Calculated properties

When wurtzite GaN with In on 8.33% of the cation sites (stress-free, one quasi-random Ga44In4N48 cell) is calculated with LDA (remark: not checked against measurements), the clamped static relative permittivity perpendicular to the c axis is 10.01 and the clamped static relative permittivity along the c axis is 11.05. We ran rev-vdW-DF2 with HSE06 band edges on the C_S defect in 2H-molybdenum(IV) sulfide in P63/mmc (each chemical potential set to the energy per atom of the pure element) (remark: not checked against measurements) and found that its defect formation energy E^f for a mid-gap Fermi level is 3.79 eV and its favored charge state for the Fermi level at the gap center is 0.00 e. When bulk Si (Fd-3m) containing Tl_Si defects at a site fraction of 1.56% (7.7×10²⁰ cm⁻³) (non-SOC calculation, ordered array of neutral impurities, host at its undoped r2SCAN lattice constants) is calculated with HSE06 on r2SCAN geometries (remark: not checked against measurements), the energy of the lowest VBM-derived level in the doped crystal relative to the undoped VBM is -0.611 eV, the spectral weight of the lowest sublevel of the split valence band edge is 20 %, the doping-induced shift of the second-lowest VBM-derived level is 0.268 eV and the spectral weight carried by the second-lowest component of the split valence band maximum is 78 %. When a Pca2_1 ZrO2 (111) slab in vacuum (2 cation layers) (polar along c, added OH⁻/H⁺ ion pairs at 1 per 46 Å² cell, anion on the positive face and cation on the negative) is calculated with r2SCAN+rVV10 (remark: the same calculation in HSE06 missed its lab check; sensitive to the arrangement of H; the k-mesh can miss a band edge), the IE from the bulk valence band edge (P⁺ face) is 6.88 eV and the bulk-based ionization potential (IP) of the negative polar face is 6.56 eV. We ran ωB97X-D3(BJ) on the reaction of TiI4 with CH3OH to form Ti(CH3O)I3 and HI in the gas phase and found that its new Ti–O bond length in the first product is 1.71 Å, its Mayer bond order between the newly bonded Ti and O atoms in the first product is 1.19, its Hirshfeld charge of Ti in the first product is 0.31 e, its r_H–I (new bond in product 2) is 1.61 Å and its second-product Mayer bond order for the newly created H–I bond is 0.99. When *CH2CH2OH → *CH2CHOH + *H over Pt(111) is calculated with r2SCAN+rVV10//rev-vdW-DF2 (remark: not checked against measurements), the ΔE_rxn (species adsorbed separately) is -0.42 eV. We ran LC-ωPBE-D3(BJ)/SMD//B3LYP-D4 on Si-H bond cleavage in Si(OSiH3)3-H (cluster model of Si native oxide) by aqueous HF2⁻ (1 M etchant, 3 more waters treated explicitly, associative channel) (remark: this method missed its lab check; the change with temperature is unreliable) and found that its decadic logarithm of the Eyring–Polanyi rate per bond in s⁻¹ at 80 °C with etchant at 1 mol dm⁻³ is -2.4. We ran ωB97M-V//PBE0-D3(BJ) on the gas-phase reaction HfCp(OEt)3 → HfCp(OEt)2 + OEt (remark: not checked against measurements) and found that its BDE_298 is 465.0 kJ mol⁻¹, its Gibbs free energy change of the reaction at 298 K and 1 bar is 407 kJ mol⁻¹, its Gibbs free energy change of the reaction at 500 K and 1 bar is 365 kJ mol⁻¹ and its Gibbs free energy change of the reaction at 700 K and 1 bar is 323 kJ mol⁻¹. When the reaction Si2H6* → 2 SiH3* on Si-terminated tetragonal WSi2(112) is calculated with r2SCAN+rVV10//rev-vdW-DF2 (remark: the same calculation in rev-vdW-DF2 missed its lab check), the intrinsic activation energy of the surface step, from the adsorbed reactant is 0.49 eV and the E_a,app (from the gas-phase reactant) is 0.11 eV. We ran r2SCAN+rVV10 on Sn at the coincidence interface between Cu(111) and bilayer graphene (1 solute atom/0.66 nm², supercell matching 12:13 surface cells, rotation θ = 16.1°, ε(graphene) = -1.5%, -1.5%) (remark: not checked against measurements; an idealized interface, with no sites tried inside the graphene) and found that its impurity segregation energy from substitutional solution in bulk copper, energetically most favourable site (negative if bound) is -1.19 eV. When the Cr_In defect in c-indium sesquioxide (charge +1, spin 1, on the In site with 6 O at a mean 2.19 Å, about C2 symmetry, nucleus: Cr with 6 O at 1.90 to 2.12 Å, part of the defect and with the most spin) is calculated with DD-PBE0 on HSE06 geometries (remark: transition-metal guests' couplings missed their lab check; the orbital term is left out, and may be large), the ⁵³Cr isotropic hyperfine parameter a is 27.8 MHz and the b(⁵³Cr) (hyperfine convention A∥ = a_iso + 2b) is -7.15 MHz. When the etch step (*Ge)(*GeF)(*Si)SiF + HF(g) → (*GeF)(*Si)SiF2 + *GeH (HF breaking the Si-Ge back bond) on Si0.5Ge0.5(100)-(2×1):F (one F per dimer atom) (1.22 nm² surface cell, reaction at Si breaking its 2.39 Å bond, initial-state bond distances 1.59 Å (F), 2.35 Å (Si), 2.39 Å (Ge) and 2.47 Å (Ge)) is calculated with HSE06-D3(BJ)//r2SCAN+rVV10 (remark: not checked against measurements; one random arrangement of the alloy), the E_ads of the reactant (negative if bound) is -0.46 eV and the ΔE_rxn from isolated reactants to product is -0.43 eV. We ran optB88-vdW//rev-vdW-DF2 on the reaction 2 NiSi(s) + NiCl2(g) → 3/2 Ni2Si(s) + 1/2 SiCl4(g) (remark: this method missed its lab check, putting depositions too far uphill) and found that its reaction energy (electronic) is -3.21 eV, its ΔG at 200 °C with each gas at 1 bar is -2.71 eV, its ΔG at 300 °C with each gas at 1 bar is -2.61 eV and its ΔG at 400 °C with each gas at 1 bar is -2.51 eV. When *HCOOH → *CHOH + *O over Rh(211) is calculated with harmonic transition-state theory on rev-vdW-DF2 (remark: this method missed its lab check on barriers), the 200 °C forward rate constant, log10(k/s⁻¹) is 2.5, the 300 °C forward rate constant, log10(k/s⁻¹) is 4.1, the 400 °C forward rate constant, log10(k/s⁻¹) is 5.2, the log10 of the backward rate constant in site⁻¹ s⁻¹ at 300 °C and unit coverages is 3.3 and the log10 of the reaction probability per gas-surface collision at 300 °C is -3.7. We ran PBE0-D3(BJ)//ωB97X-D3(BJ) on the gas-phase dissociative ionization e⁻ + BCl2(NMe2) → BCl(NMe2) + Cl⁺ + 2 e⁻ (remark: not checked against measurements) and found that its 0 K thermochemical threshold energy is 18.04 eV. When an O vacancy in amorphous In-Ga-Zn oxide (In:Ga:Zn = 3:1:1) (mean over 3 sites with 2 In + 1 Ga around the O site) is calculated with HSE06 (remark: a learned potential made the glass; not checked against measurements; the RPA puts such levels lower in energy; leaves out sites that trap nothing; some of its traps are shallow in r2SCAN, and may ionise in a larger cell), the transition level ε(2+/0) measured down from the CBM is -0.23 eV and the (+2/0) charge transition level below the conduction band minimum, after any downhill hop in each charge state is -0.21 eV.